compound & functional & Si-I distance in the transition state (breaking bond) [Å] & magnitude of the transition state's imaginary frequency (rigid slab) [cm-1] & net Bader charge on the adsorbate in the transition state [e] & zero-point correction to the forward barrier [eV] \\
\hline
*SiFI3 → *SiFI2 + *I on t-MoSi2(112) (tetragonal phase, Si-terminated) & rev-vdW-DF2 & 3.69 & 21 & -0.75 & 0.00 \\